DFT results

La2Y3 (R-3m), (0001) surface, 14.5 Å film; DFT (r2SCAN); DOS near E_F (about ±0.2 eV) 1.815 states/eV per atom